Within PBE, the Mg-Cd compound MgCd₅ (space group P-62m) (remark: doubtful: it includes the strain energy of another functional's geometry) is found to have a mixing energy relative to Cd and Mg in the P63/mmc structure of -40.81 meV/atom.